DFT results

Q: What does HSE give for hafnium-site mercury in monoclinic HfO2 (P21/c) (charge -3, spin 1/2, about C1 symmetry, nucleus: O with 3 Hf at 2.06 to 2.12 Å, 2.39 Å from the atom with the most spin) (remark: this charge is never the stable one)?
A: The integrated p spin density inside the atomic PAW sphere is 0.036 electrons.